Simulation summary

Q: What does r2SCAN+rVV10 give for Pb3S (P63/mcm, #193)?
A: The calculated density is 9.52 g/cm^3, the formation energy ΔEcp relative to the most competing phases is 321 meV per atom, the energy of cohesion is 3.11 eV atom⁻¹ and the Fermi-level density of states is 0.58 per eV per atom.

Q: What does r2SCAN+rVV10 give for LiCr4Se5 (I4/m)?
A: The calculated density is 5.46 g/cm^3, the formation energy ΔEcp relative to the most competing phases is 31 meV per atom, the energy of cohesion is 3.86 eV atom⁻¹ and the Fermi-level density of states is 0.24 per eV per atom.

Q: What does r2SCAN give for Cu17Sn16 (P-6m2)?
A: The magnetization M is 0.00 Bohr magnetons per atom.

Task: estimate the r2SCAN+rVV10 result for LaBiCdO2F4 (I4mm).
Answer: calculated density 6.78 g/cm^3 and energy of cohesion 4.64 eV atom⁻¹